Calculated properties

optB86b-vdW run on Mn2IrCo2PdGa2 (P-4m2) (remark: doubtful: it includes the strain energy of another functional's geometry) finished: formation energy = -0.3 eV per atom
r2SCAN run on Ti6Al2C (Fm-3m) finished: lattice constant a = 8.233 Å, density = 4.203 g/cm³, mean distance to the nearest neighbour = 2.280 Å
r2SCAN run on Cu2CdSiTe4 (Ama2, no. 40) finished: volume = 28 Å³ per atom
mBJ run on Sc2PbZrO6 (R3, no. 146) finished: calculated smallest direct gap = 4.240 eV
DSH run on Pb4Cd2O4BrCl3 (P1, no. 1), (010)-plane biaxial strain: +0.75% finished: calculated band gap = 4.0 eV
HSE06+D3(BJ) run on Pd3TaTeSe7 (Pm, no. 6) finished: density of states within about 0.4 eV of the Fermi level = 0.296 states/eV per atom
HSE06+D3(BJ) run on Hf2NbS5Te (Cm, no. 8), -1.5% strain applied along the [100] axis finished: calculated band gap = 0.0 eV
HSE06 run on Sr5Mn5O13 (P4/m, no. 83) (remark: not the ground state; doubtful: it includes the strain energy of another functional's geometry) finished: formation energy = -2.4 eV per atom
r2SCAN run on Pt2ZnSi (P21/m) finished: volume = 16 Å³ per atom
PBEsol run on NiPd8In5 (Amm2) finished: formation energy = -0.4 eV per atom
r2SCAN+D4 run on BaSb (P-62m, no. 189) finished: volume = 43 Å³ per atom
BLYP run on CaSc2O4 (Pnma, no. 62) finished: calculated band gap = 3.5 eV